Simulation summary

Task: estimate the r2SCAN result for (V_O + H) near the interface of β-Ga2O3(-201) with overlying amorphous Al2O3 (6.0 Å inside β-phase Ga2O3 from interface #1) (remark: one site in one model; the passivant doesn't stay bonded at the defect; its depth differs with its charge; not checked against measurements).
Answer: passivation reaction energy (negative if exothermic) exchanging atoms with H2 molecules (Fermi level at mid-gap of β-Ga2O3) -0.26 eV